| Compound | Symmetry | Functional | Remark | B0 [GPa] |
|---|---|---|---|---|
| Fe3PtNi2 | Cmmm | EAM (force field) | - | 160 |
| YScPd2 | No. 225 | PET-OMat-S (machine-learned potential) | - | 97 |
| WMo2Cr | F-43m | BEEF-vdW | - | 262 |
| Al2Se5 | No. 87 | PET-OMAD-S (machine-learned potential) | - | 25 |
| Mg3Hg2ZnS6 | No. 156 | PET-OMAD-S (machine-learned potential) | - | 59 |
| CuV2O4 | No. 227 | GGA-PBEsol | not the ground state | 170 |
| PtCu3 | No. 47 | GGA-PBEsol | - | 193 |
| WPt2Ni | I-4m2 | EAM (force field) | doubtful: it relaxed to a cell whose proportions differ from the given one's by over 8% | 223 |
| Pd3Pt3Ag2 | No. 12 | EAM (force field) | - | 221 |
| In2Ga3Sb5 | No. 160 | GGA-PBEsol | - | 47 |
| RhSn2 | No. 225 | GGA-PBEsol | - | 114 |
| Ru4GeSi3 | No. 146 | BEEF-vdW | - | 195 |
| Fr2KSbH2F4 | No. 139 | HSE06 | - | 24 |
| InGaAlBSb4 | No. 82 | PET-OMAD-S (machine-learned potential) | - | 57 |
| Cd8S7O | No. 156 | PET-MAD-S 1.6 (machine-learned potential) | - | 65 |
| SrSnS2 | No. 123 | PET-OMAD-S (machine-learned potential) | - | 52 |